First-principles data

LDA (VWN) run on Ag3Cu [I4/mmm, no. 139] finished: density of states N(E) averaged over approximately EF ± 0.2 eV = 0.283 states/eV per atom, avg. Fermi velocity vF = 12.48 10⁵ m/s
r²SCAN+rVV10 run on LaNiSi [I4_1md, no. 109] finished: density of states N(E) averaged over approximately EF ± 0.2 eV = 0.740 states/eV per atom
HSE06 run on ScZrS [P4/nmm, no. 129] finished: density of states N(E) averaged over approximately EF ± 0.2 eV = 0.453 states/eV per atom
LDA run on Ba2SrGa2 [P-3m1, no. 164] finished: density of states N(E) averaged over approximately EF ± 0.2 eV = 0.825 states/eV per atom
AM05 run on MgZr3Cu2NiAl2 [Amm2] finished: density of states N(E) averaged over approximately EF ± 0.2 eV = 0.682 states/eV per atom
LDA run on AgFeSb [P4/nmm] finished: density of states N(E) averaged over approximately EF ± 0.2 eV = 0.602 states/eV per atom, spin polarization near EF = -32.13 %, largest single-site spin moment (m_max) = 2.400 μB
PBEsol run on Au5Ag [P-62m, no. 189], [0001]–[11-20] shear strain: +2.25% finished: density of states N(E) averaged over approximately EF ± 0.2 eV = 0.293 states/eV per atom, strain energy = 0.695 meV per atom, shearing stress (τ) = 0.583 GPa
TM run on HfZr4 [Immm, no. 71] finished: density of states N(E) averaged over approximately EF ± 0.2 eV = 0.884 states/eV per atom